Crystal & Case & Method & Remark & Quadrupole coupling C_Q of ¹⁷O [MHz] & Field-gradient asymmetry η \\
\hline
low-density a-InGaZnO$_{4}$ (ρ = 4.75 g/cm³) & O atom (bonded to 2 In and 2 Ga; 3.10 Å from the defect) at an O vacancy holding one H (charge -1; as H on metal; the missing O was bonded to 3 In; nearest metals In at 1.6 Å, In at 1.9 Å, In at 2.1 Å, Zn at 3.0 Å and Zn at 3.3 Å) & r²SCAN & such values missed their lab check; a learned potential made the glass; it may ionize in a larger cell; metals trap two of the electrons, and in HSE06 such forms are almost never as stable as charge +1 & -2.40 & 0.76 \\